Simulation summary

At the r2SCAN+rVV10 level, LiPmTe2 in R-3m shows an average Bader volume per Li atom of 4.3 Å^3, an average Bader volume per Pm atom of 20.4 Å^3 and an average Bader volume per Te atom of 47.1 Å^3.

At the r2SCAN+rVV10 level, (H3O)Na3(UO2)2(SeO3)4·H2O in #2 shows an average Bader volume per Na atom of 8.6 Å^3, an average Bader volume per U atom of 14.4 Å^3, an average Bader volume per H atom of 1.6 Å^3, an average Bader volume per Se atom of 16.1 Å^3 and an average Bader volume per O atom of 16.3 Å^3.

At the r2SCAN level, YbAg2 in #74 shows an average Bader volume per Yb atom of 18.0 Å^3 and an average Bader volume per Ag atom of 24.4 Å^3.

According to r2SCAN, CuAl2-type FeSn2 has an average Bader volume per Fe atom of 13.9 Å^3 and an average Bader volume per Sn atom of 21.9 Å^3.

According to r2SCAN+rVV10, Ag2PbThBr8 in #2 has an average Bader volume per Ag atom of 23.4 Å^3, an average Bader volume per Pb atom of 25.5 Å^3, an average Bader volume per Th atom of 21.3 Å^3 and an average Bader volume per Br atom of 36.7 Å^3.

At the r2SCAN+rVV10 level, C17H16N2O4 in P-1 shows an average Bader volume per C atom of 9.4 Å^3, an average Bader volume per H atom of 6.1 Å^3, an average Bader volume per O atom of 15.9 Å^3 and an average Bader volume per N atom of 13.1 Å^3.

At the r2SCAN level, Li2PmErSe4 in P2/m shows an average Bader volume per Li atom of 4.1 Å^3, an average Bader volume per Pm atom of 18.7 Å^3, an average Bader volume per Er atom of 15.6 Å^3 and an average Bader volume per Se atom of 36.6 Å^3.

According to r2SCAN+rVV10, Ba2MnTeSe2 in Pnma has an average Bader volume per Ba atom of 28.2 Å^3, an average Bader volume per Mn atom of 15.1 Å^3, an average Bader volume per Te atom of 43.9 Å^3 and an average Bader volume per Se atom of 38.3 Å^3.

According to r2SCAN, Rh3SiB in P21/m has an average Bader volume per Rh atom of 14.7 Å^3, an average Bader volume per Si atom of 9.7 Å^3 and an average Bader volume per B atom of 6.2 Å^3.

According to r2SCAN, NaLiTiS3 in #11 has an average Bader volume per Na atom of 8.8 Å^3, an average Bader volume per Li atom of 3.8 Å^3, an average Bader volume per Ti atom of 9.1 Å^3 and an average Bader volume per S atom of 29.6 Å^3.

At the r2SCAN level, Sr2InF7 in #14 shows an average Bader volume per Sr atom of 15.9 Å^3, an average Bader volume per In atom of 10.9 Å^3 and an average Bader volume per F atom of 13.8 Å^3.

According to r2SCAN+rVV10, C16H13Cl2P in #2 has an average Bader volume per C atom of 11.0 Å^3, an average Bader volume per H atom of 6.7 Å^3, an average Bader volume per P atom of 16.8 Å^3 and an average Bader volume per Cl atom of 30.8 Å^3.